DFT results

formula  space group  functional  result
BaMg2Si2  No. 139  DFT (r2SCAN)  PDOS(EF) of barium 5d orbitals per eV per atom of Ba 0.24; PDOS(EF) of silicon 3p orbitals per eV per atom of Si 0.19
BaIn2As  No. 99  r2SCAN+rVV10  average Bader charge of Ba 1.26 e; average Bader charge of In 0.01 e; average Bader charge of As -1.27 e
LaRh4O8  C2/m  DFT (r2SCAN)  ΔHf -1.40 eV per atom
CaMn4O8  No. 12  r2SCAN+U  electron m* at 4° relative to the a axis 0.99 m0; me* along b 2.2 m0; electron effective mass me* at 4° from the (001) normal 5.9 m0
VFe3Rh4  No. 51  DFT (r2SCAN)  cell volume per atom 13.5 Å3/atom
BiFeSbO6  No. 149  r2SCAN+U  g(EF) 0.14 per eV per atom
Y4ScAu5  P4/mmm  DFT (r2SCAN)  ΔHf -0.90 eV per atom
K3HF2  Immm  DFT (r2SCAN)  electron effective mass along a 0.70 m0; me* along b 1.2 m0; electron mass parallel to the c-axis 1.8 m0
Ag5(SeO4)F2  No. 38  DFT (r2SCAN)  real part of the relative permittivity at 633 nm 1.5; imaginary permittivity ε″ at 633 nm 0.78
V4CoIr5  No. 123  DFT (r2SCAN)  net magnetization 0.26 Bohr magnetons per atom
CsNa2Pb2Br7  No. 139  r2SCAN+rVV10  energy above the convex hull 42 meV/atom; E_coh 3.09 eV per atom; calculated density 4.65 g/cc; formation energy with SOC -1.408 eV per atom
Ca2PbMgBr8  No. 10  hybrid DFT (HSE06)  calculated band-gap energy 4.26 eV
LaTaIr2Al  No. 119  DFT (r2SCAN)  elastic stiffness constant C11 172 GPa; elastic stiffness constant C12 149 GPa; elastic stiffness constant C13 142 GPa; elastic stiffness constant C33 198 GPa; elastic stiffness constant C44 16.3 GPa; elastic stiffness constant C66 34.5 GPa
SnH6C2OSF2  P-1  r2SCAN+rVV10  electron density-of-states effective mass 2.6 m0; conduction-band effective DOS at 300 K 1e+20 cm^-3; gap to the next-higher conduction band 0.06 eV; hole effective mass mp* 3.2 m0; valence band DOS mass 4.8 m0; valence-band effective DOS at 300 K 2.6e+20 cm^-3
SrNpO4  No. 12  DFT (r2SCAN)  nearest-neighbour Np–O distance 1.96 angstrom; nearest-neighbour Sr–O distance 2.50 angstrom
Sc5GeTe5  No. 12  r2SCAN+rVV10  g(EF) 0.27 per eV per atom